* CsAsF6 (F-43m): r²SCAN calculated bandgap energy 6.99 eV
* VCl2 (Pmma): HSE cell volume per atom 24.0 A^3/atom
* ZrNi4In (F-43m): r²SCAN E_form -0.38 eV per atom
* AgP₂ (P2₁/c): HSE E_form -0.07 eV per atom; vs experiment: formation enthalpy = -44.8 kJ/mol, or -0.155 eV/atom (298 K, relative to white phosphorus)
* BiNpTe (I4/mmm): r²SCAN+rVV10 mass per unit volume 10.33 g cm⁻³, E_coh per atom 4.33 eV per atom, electronic DOS g(EF) 0.064 per eV per atom
* Na₂ZnSiO₄ (I4̄): HSE calculated bandgap energy 5.05 eV
* TlCaI₃ (R3c): DD-r²SCANH with spin-orbit coupling energy by which the lowest direct gap exceeds the band gap with the DD-r2SCANH functional 0.08 eV
* Cu₂MgSiTe₄ (I4̄2m): HSEsol E_form -0.40 eV per atom